Calculated properties

Compound & Symmetry & System & Method & Harmonic wavenumber shift Δν on substituting ¹⁸O for ¹⁶O at the defect's oxygen site [cm⁻¹] \\
\hline
zinc-blende GaAs & #216 & O$_{\mathrm{As}}$–Ga$_{\mathrm{As}}$, charge -1, Cs symmetry, local vibrational mode: the 2nd highest of 2 found about its light atoms & r2SCAN meta-GGA & -20.0 \\